Calculated properties

Calculations on the (010) surface plane of indium palladium antimonide InPd$_{4}$Sb$_{3}$ (No. 44) (11.2 Å film) with LDA yield a work function of 4.98 eV.
With PBEsol, we obtain for the intermetallic VMo$_{2}$(001) surface (No. 12) (8.7 Å film) a work function of 4.64 eV.
With r²SCAN, we obtain for a (10-10) film of Ca2Cu3 (about 11 Å thick, with Sr for the outermost Ca) a work function of 2.81 eV.
Calculations on a film with its surfaces parallel to the (010) planes of intermetallic CaMg$_{2}$Cu$_{2}$ (about 9 Å thick (on the ordered crystal's own axes), with Hg for the outermost Mg) with LDA yield a work function of 3.53 eV.
With PBEsol, we obtain for the intermetallic IrIn$_{3}$(010) surface (No. 62) (4.2 Å film) a work function of 3.99 eV.
Calculations on a (110) film of GdCu2In (about 9 Å thick, with Lu for the outermost Gd) with r²SCAN (remark: doubtful: this method may have relaxed the cell to another structure than the given one) yield a work function of 3.96 eV.
Calculations on the Ge$_{2}$NbSi$_{4}$W$_{2}$(110) surface (No. 107) (6.9 Å film) with HISS yield a work function of 4.38 eV.
With HSE06, we obtain for the intermetallic MgLa$_{2}$Co$_{2}$(100) surface (No. 127) (10.9 Å film) a work function of 2.15 eV.